Ba4AlGe3 [Pmm2] by r²SCAN => ΔH_f -0.6 eV per atom
GeAsP [Pmc2_1] by optB86b-vdW => ΔH_f 0.0 eV per atom
Ir2TiLi [P4/mmm] by r²SCAN => ΔH_f -0.7 eV per atom
Hg4Ni [Im-3m] by r²SCAN => ΔH_f 0.0 eV per atom; vs experiment: formation enthalpy -2.4 kcal/mol
Pd4Hg2Pb5Se5 [P4/mmm] by r²SCAN => ΔH_f -0.4 eV per atom
PtLaSi [I4_1md] by r²SCAN => ΔH_f -1.2 eV per atom
TaGeAs [P4/nmm] by r²SCAN => ΔH_f -0.4 eV per atom
AlReGe [I4mm] by r²SCAN => ΔH_f -0.3 eV per atom